DFT results

Ti2MoNi (P4/mmm)
functional: PET-OMat-S (machine-learned potential)
bulk modulus B0: 157 GPa